First-principles data

Crystal	Symmetry	System	Theory	Remark	Result
SiCl3N(CH3)2/CoSi2(110) with mixed Co/Si termination	-	-	r2SCAN+rVV10//rev-vdW-DF2	the same calculation in rev-vdW-DF2 missed its lab check	ΔE_ads (negative for stable adsorption) -0.80 eV; formation energy with respect to gaseous CH4, NH3, SiH4, HCl and H2 -1.81 eV
pair of neutral Li and Pt atoms in vacuum	-	projectile: Pt, target: Li at rest, energy: lab frame, scattering: classical, potential: repulsive part, state: lowest found	scalar-relativistic r2SCAN	not checked against measurements	stopping cross section due to elastic nuclear collisions at 2911 eV 402 eV Å²; stopping cross section due to elastic nuclear collisions at 8733 eV 670 eV Å²; stopping cross section due to elastic nuclear collisions at 29110 eV 1030 eV Å²; stopping cross section due to elastic nuclear collisions at 87330 eV 1310 eV Å²
cubic indium arsenide	F-43m	B substitutional on As, q = -2, defect density 1×10²⁰ cm⁻³, without phonon-carrier scattering	HSE06 (partly with r2SCAN force constants) + T-matrix and Boltzmann transport	the same calculation in r2SCAN missed its lab check on dopants that give free carriers; the defect's scattering is probably a little low	relative decrease in lattice thermal conductivity κL at 300 K 24 %; excess thermal resistivity at 300 K 12 m K/kW
bare Ir(111) surface	-	surface Ir atom (bonded to 9 Ir, and to Cl of the adsorbate; level with the adsorbate-free surface's top heavy atom; one of 3 alike) beside the adsorbed product of the step AlCl3 → AlCl2* + Cl*, coverage = 0.98/nm2	PBEsol ΔSCF on r2SCAN+rVV10 geometries	its lab check passed, but had no case like this; the product may have lower forms	Ir 4f7/2 XPS peak position on a Fermi-referenced binding-energy scale calibrated with one measured line 60.45 eV; binding energy offset of the iridium 4f7/2 photoemission peak from the substrate's own peak -0.36 eV